* cubic MoRuSi (space group F-43m, No. 216), fixed MoCoSi cell: r²SCAN density of states within about 0.2 eV of the Fermi level 0.141 states/eV per atom
* L12 AgAu3, biaxially strained by +1% in the (001) plane: r²SCAN density of states within about 0.2 eV of the Fermi level 0.255 states/eV per atom, mean Fermi velocity 10.61 10⁵ m/s, energy relative to the unstrained cell 1.008 meV/atom, mean in-plane stress, positive in tension 0.945 GPa